{"formula": "4H-SiC", "sg": "P6₃mc", "case": "Be-Cl pair (Be_Si–Cl_C), 4H polytype, charge 0, spin 1/2, on the hexagonal site of C and the quasi-cubic site of Si, about C1 symmetry, nucleus: Si with 3 C at 1.83 Å, 1 Cl at 2.50 Å and 3 Si at 2.63 to 2.65 Å, with the most spin", "xc": "HSE", "remark": "the isotropic part lacks core polarization", "smallest-magnitude principal value of the ²⁹Si hyperfine tensor [MHz]": -59.5, "median-magnitude eigenvalue of A(²⁹Si) [MHz]": -59.6, "silicon-29 hyperfine interaction along the principal axis of strongest coupling [MHz]": -197}